Simulation summary

Crystal; Space group; Functional; Magnitude of e²qQ/h at the Nb site [MHz]; Frequency of the uppermost Nb NQR line [MHz]
Nb₂NiSe₅; Cmcm; r2SCAN+rVV10; 31.1; 5.07